Simulation summary

r2SCAN+SOC predicts that conduction electrons in ScNbO4 (scandium niobate) (#30) has a Seebeck coefficient at 900 K (doping 1e+18 per cm³) of -830 μV/K, a Seebeck coefficient at 900 K (doping 1e+19 per cm³) of -632 μV/K, a Seebeck coefficient at 900 K (doping 1e+20 per cm³) of -434 μV/K and a Seebeck coefficient at 900 K (doping 1e+21 per cm³) of -237 μV/K.